Task: estimate the DFT-LDA result for HfSSe [P3m1].
Answer: computed band gap 0.31 eV

Q: What does DFT (PBEsol) give for ordered Hf0.25Ti0.75Si0.5Ge0.5 [Pm] (P = 6 GPa)?
A: The computed band gap is 0.00 eV.

Q: What does B3LYP give for cubic SrTiO3 [Pm-3m] (-1.5% uniaxial strain along [001], other dimensions held)?
A: The computed band gap is 3.60 eV.
When unstrained SrTiO3 (Pm-3m) is measured, the band gap is 3.2 eV (298 K).

Q: What does HSE06 hybrid DFT give for Cd5Se2Te3 [R3m]?
A: The computed band gap is 1.03 eV.
When CdSe0.4Te0.6 (alloy) is measured, the band gap is 1.32 eV (minimum of gap versus composition).